DFT results

Compound & Case & Functional & Remark & Result \\
\hline
CHCCCHCHC adsorbed on Rh(211) with an O precoverage of 5.6 nm⁻² & in-plane cell area 1.07 nm² & rev-vdW-DF2 & this method missed its lab check on clean surfaces; the layer rearranges into a higher form than its reference, and a lower one may exist; the search may have missed a lower arrangement of the layer & formation energy (against CH4(g) and H2(g)) 6.99 eV; change in adsorption energy from the clean surface (positive if weaker) 1.13 eV \\
CHCCHCHCO/Ir(100) & - & RPBE//rev-vdW-DF2 & the same calculation in rev-vdW-DF2 missed its lab check & formation energy (against CH4(g), H2O(g) and H2(g)) 6.04 eV \\